Computed values

Within PBEsol, Sr3ZnIn in Cmcm is found to have a mean atomic volume of 34 Å^3/atom.
Within r2SCAN, arsenic incorporated on the phosphorus sublattice in Ba₄GeP in P4/mmm (1 out of 4) is found to have a density of states N(E) averaged over approximately E_F ± 0.4 eV of 0.531 states/eV per atom.
Within r2SCAN+rVV10, lithium incorporated on the platinum sublattice in sudovikovite (PtSe₂) (1 out of 9) is found to have a ΔE_sub of 0.3 eV.
A (010) thin film of AgCo₂F₈Ni (slab thickness of about 10 Å, surface indexed in the ordered cell) was studied in r2SCAN (remark: not the ground state), where its net magnetization equals 0.8 μ_B/atom.
The (10-10) surface of Hf2ZrC2N in P-3m1 (5.6 Å film) was studied in HSE06, where its density of states N(E) averaged over approximately E_F ± 0.2 eV equals 0.373 states/eV per atom.
Within PBEsol, the (100) surface of La2Cr2CSi2 in I4/mmm (4.0 Å film) is found to have a net magnetization of 0.1 μ_B/atom.
Within PBEsol, a (010)-oriented HgS₃Se₂Zn₄ surface in Imm2 (slab thickness = 7.9 Å) is found to have a γ_surf of 0.4 J m⁻².
Within GFN1-xTB (tight binding), a neutral Pt vacancy (site 4 of 5) in Pt5S4Se5Te in P3m1 (45-atom cell) is found to have a density of states N(E) averaged over approximately E_F ± 0.4 eV of 0.384 states/eV per atom.
A neutral Ar interstitial in Hf6PdGa2 in P-62m (27-atom cell) was studied in r2SCAN, where its density of states N(E) averaged over approximately E_F ± 0.4 eV equals 0.693 states/eV per atom.
a (100)-oriented AgMgSr surface in P4/nmm (slab thickness = 11.3 Å) was studied in rev-vdW-DF2, where its density of states N(E) averaged over approximately E_F ± 0.2 eV equals 0.630 states/eV per atom.
Within HSE06, a (001)-oriented Ge₂Sn surface in Cmcm (3.4-Å-thick slab passivated with hydrogen) is found to have an ionisation energy of 4.6 eV.
Within r2SCAN, Co₄MoNi₂W in Cmmm is found to have a mean atomic volume of 11 Å^3/atom.